DFT results

Within HSE06@PBE, a sheet of WMoS4 is found to have an IP of 6.01 eV.
Within PET-MAD-S 1.6 (machine-learned potential), TaNbC2 (P-6) is found to have a shear modulus (VRH average) of 143.1 GPa, an isotropic Young's modulus in the Voigt–Reuss–Hill (VRH) scheme of 363.7 GPa, a c11 of 419.6 GPa, a c12 of 203.0 GPa, a c13 of 131.8 GPa and a c33 of 615.5 GPa.
PdCoSi4 (P4/mmm) was studied in SevenNet-l3i5 (machine-learned potential) (remark: doubtful: it relaxed to a cell whose proportions differ from the given one's by over 8%), where its mean atomic volume equals 14.4 Å³/atom.
Within BLYP, CdBe5Sb4 (P-42m) (remark: doubtful: it includes the strain energy of another functional's geometry) is found to have a heat of formation of 0.60 eV atom⁻¹.
In2SeS (P-3m1) (under biaxial strain of -4.5% in the (0001) plane) was studied in PBE+D4, where its mean atomic volume equals 26.2 Å³/atom.
Measurements on Pd (Fm-3m) find a shear modulus of 43.5 GPa (fcc), a Young's modulus of 117 GPa (99.5% purity), a C11 of 234.1 GPa and a C12 of 176 GPa (cubic, single crystal). fcc Pd was studied in DFT-PBE, where its density of states N(E) averaged over approximately EF ± 0.2 eV equals 2.240 states/eV per atom, its average vF equals 2.764 10⁵ m/s, its shear modulus (VRH average) equals 44.38 GPa, its isotropic Young's modulus in the Voigt–Reuss–Hill (VRH) scheme equals 122.4 GPa, its c11 equals 201.8 GPa and its c12 equals 151.9 GPa.
BiSbTe3 (R3m) (ε_[11-20] = +1.5%, uniaxial) was studied in hybrid DFT (HSE06), where its calculated lowest direct band-gap energy E_dir equals 0.283 eV.
Mo4Se5Te3 (P3m1) was studied in PBE+D3(BJ), where its hole effective mass (harmonic mean over directions) equals 1.195 m0.
LaMn2F11 (I4/mcm) was studied in PBE+U, where its mean atomic volume equals 14.3 Å³/atom.
Within DFT-PBEsol, layered LiNiO2 (R-3m) (under biaxial strain of +1.5% in the (0001) plane) is found to have an average vF of 1.551 10⁵ m/s, a spin polarisation of the electronic states near the Fermi level of 99.86 % and a largest atomic spin magnetic moment of 0.745 μ_B.
BaHfAu8Sb4 (C2/m) was studied in PET-OMAD-S (machine-learned potential), where its heat of formation equals -0.16 eV atom⁻¹.
Within CHGNet 0.3.0 (machine-learned potential), Ta3NbO10 (Amm2) (ε_[100] = +0.5%, uniaxial) is found to have a mean atomic volume of 18.1 Å³/atom.